{"compound": "rhombohedral Y4C2Se", "space_group": "#166", "method": "rev-vdW-DF2", "net spin moment [Bohr magnetons per atom]": 0.00}
{"compound": "orthorhombic Au3Sr2As", "space_group": "#44", "method": "r2SCAN", "net spin moment [Bohr magnetons per atom]": 0.00}
{"compound": "Al3BC3", "space_group": "P63/mmc", "method": "r2SCAN", "net spin moment [Bohr magnetons per atom]": 0.00}
{"compound": "Ge3TeSe2", "space_group": "Cm", "method": "r²SCAN+D4", "net spin moment [Bohr magnetons per atom]": 0.00}